DFT results

CdSiF6 in R-3 by DFT-r2SCAN -> V/N 12.3 Å³/atom